DFT results

1. CoAl2O4 (P4122): r²SCAN+U+rVV10 compression modulus 225 GPa
2. MgFe17Zn8 (P4/m, tetragonal): r²SCAN compression modulus 132 GPa
3. SrAu2O4 (P4_2/mmc, tetragonal): r²SCAN+rVV10 compression modulus 61 GPa
4. KSbTe2 (R-3m): r²SCAN compression modulus 29 GPa
5. Ge23WN32 (R-3m, rhombohedral): r²SCAN compression modulus 245 GPa
6. Be2BPN4 (P21/c): r²SCAN compression modulus 257 GPa
7. K3Cu2GeP3 (Cmcm): r²SCAN compression modulus 47 GPa
8. Be3Ta2N4 (P6_3/mmc, hexagonal): r²SCAN compression modulus 290 GPa